- FeCoNi3 (110) [I4mm], 6.9 Å thick layer: r2SCAN meta-GGA specific surface energy 2.5 J/m^2